DFT results

When the vacancy–H complex (V_O–H_i) in θ-Al2O3 [C2/m, no. 12] (charge 0, spin 1/2, on the O site with 3 Al at a mean 1.79 Å, about Cs symmetry, nucleus: Al with 6 O at 1.85 to 2.00 Å, 3.25 Å from the atom with the most spin, mean of 2 alike) is calculated with DFT-HSE06 (remark: this charge is never the stable one; the isotropic part lacks core polarization), the isotropic ²⁷Al hyperfine coupling a is 17.3 MHz and the axial ²⁷Al hyperfine coupling b (A∥ = a + 2b) is 1.16 MHz.
When C on N's site next to Ti on Al's site in wurtzite AlN [P63mc] (charge -1, spin 1/2, about Cs symmetry, nucleus: Al with 3 N at 1.91 to 1.92 Å and 1 C at 1.92 Å, 3.0 Å from the atom with the most spin) is calculated with r2SCAN on HSE06 geometries (remark: the isotropic part lacks core polarization), the isotropic ²⁷Al hyperfine coupling a is -4.68 MHz and the axial ²⁷Al hyperfine coupling b (A∥ = a + 2b) is 0.59 MHz.